Computed values

[MS2] B2CIr2Y (I4/mmm, No. 139): density of states within about 0.2 eV of the Fermi energy = 0.326 states/eV per atom